| Formula | System | Method | Remark | Segregation energy relative to a substitutional site in bulk CuAl₂ (negative = favorable segregation) [eV] |
|---|---|---|---|---|
| Ge-for-Cu substitution at the (211) twin boundary in θ-CuAl₂ | Cu substitutional site, 2.8 Å off the boundary plane, 1 solute/0.74 nm² | DFT-r2SCAN | not checked against measurements | 0.33 |